Simulation summary

| Formula | Symmetry | Case | Functional | Remark | Mean nearest-neighbour (NN) spacing [Å] | Vertical distance between the film's topmost and bottommost nuclei [Å] | Shortest nearest-neighbor distance [Å] |
|---|---|---|---|---|---|---|---|
| SnSrF6 | Fm-3m, #225 | (001) face, 13.1 Å film | hybrid DFT (HSE06) | - | 2.016 | 12.67 | 1.908 |
| Sn2Ta | I4/mcm, #140 | (101) face, 4.3 Å film | DFT (r2SCAN) | doubtful: the cells may differ in a second way, such as a distortion that only some of them made, so their differences needn't come from the stated change | 2.706 | 2.633 | 2.554 |
| LaCaBa | P4/nmm, #129 | (100) face, 5.9 Å film | DFT (r2SCAN) | - | 3.675 | 4.280 | 3.275 |
| Ir8W | I4/mmm, #139 | (001) face, 3.8 Å film | DFT (r2SCAN) | - | 2.556 | 1.755 | 2.529 |